Computed values

With r²SCAN+rVV10 shifted to the HSE06 gap, we obtain for C6H8Br2HgN2 in P-1 a refractive index at 589 nm for light polarized at 33° to a of 1.76, a n(589 nm) at 26° from c of 1.88 and an index of refraction at 589 nm along a principal axis tilted 53° from b of 2.11.
Calculations on tetragonal Ag2 Ba1 O4 Si1 in I-42m with r²SCAN shifted to the HSE06 gap yield a refractive index perpendicular to the c axis at 589 nm of 2.00 and a refractive index along the c axis at 589 nm of 1.98.
With r²SCAN shifted to the HSE06 gap, we obtain for tetragonal Cl2 F4 Ir1 K1 in P4_2/mcm a refractive index perpendicular to the c axis at 589 nm of 2.29 and a refractive index along the c axis at 589 nm of 1.70.
With r²SCAN shifted to the HSE06 gap, we obtain for orthorhombic H1 Na2 P1 in Cmcm a refractive index n along [100] at λ = 589 nm of 2.44, a refractive index for 589 nm light polarised parallel to the b-axis of 2.03 and a refractive index along the c axis at 589 nm of 2.44.
With r²SCAN shifted to the HSE06 gap + spin-orbit coupling, we obtain for orthorhombic Bi2 Sr2 Zn1 in Pbcm a refractive index n along [100] at λ = 589 nm of 4.30, a refractive index for 589 nm light polarised parallel to the b-axis of 3.95 and a refractive index along the c axis at 589 nm of 3.71.
Calculations on trigonal Cl6 Cs1 Sm1 Sr1 in P-31c with r²SCAN+rVV10 shifted to the HSE06 gap yield a refractive index perpendicular to the c axis at 589 nm of 1.63 and a refractive index along the c axis at 589 nm of 1.62.
With r²SCAN+rVV10 shifted to the HSE06 gap, we obtain for KTl2SbBr6 in R3 a refractive index perpendicular to the c axis at 589 nm of 2.22 and a refractive index along the c axis at 589 nm of 2.18.
Calculations on SrV(PO4)2 in P-1 with r²SCAN+U shifted to the HSE06 gap yield an index of refraction at 589 nm along a principal axis tilted 36° from b of 1.68, a n(589 nm) at 24° from c of 1.84 and a refractive index at 589 nm for light polarized at 48° to a of 1.88.
With r²SCAN+rVV10 shifted to the HSE06 gap, we obtain for monoclinic Be1 Br4 Rb1 Tl1 in P2_1/m a refractive index n at 589 nm for polarisation normal to (100) of 1.90, a refractive index for 589 nm light polarised parallel to the b-axis of 1.92 and a refractive index along the c axis at 589 nm of 1.93.
With r²SCAN+U shifted to the HSE06 gap, we obtain for triclinic O10 Sr1 V4 in P-1 a n(589 nm) at 6° from c of 2.26, an index of refraction at 589 nm along a principal axis tilted 6° from b of 2.27 and a refractive index n at 589 nm for polarisation normal to (100) of 2.72.
Calculations on monoclinic O5 P1 Ru1 in C2/c with r²SCAN shifted to the HSE06 gap yield a refractive index at 589 nm nearly parallel to a* of 2.73, a refractive index for 589 nm light polarised parallel to the b-axis of 3.01 and a n(589 nm) at 4° from c of 4.87.
With r²SCAN+rVV10 shifted to the HSE06 gap, we obtain for tetragonal Ba5 Bi2 O1 Te1 in P4/mmm a refractive index perpendicular to the c axis at 589 nm of 3.23 and a refractive index along the c axis at 589 nm of 3.52.